| compound | system | functional | remark | interatomic distance between bonded F and Cl atoms [angstrom] | length of the F-Ti bond to the substrate [angstrom] | height along the surface normal, measured from the adsorbate-free slab's topmost heavy atom [angstrom] |
|---|---|---|---|---|---|---|
| hydroxylated anatase TiO2(001), with 4.7 terminal OH per nm² | F atom (bonded to Cl, and to Ti of the surface) of intact adsorbed ClF3, coverage 0.78 per nm² | r2SCAN+rVV10 | the real surface's full reconstruction is left out; partly dissociated, with a bond stretched by over 18% | 1.74 | 2.27 | 0.4 |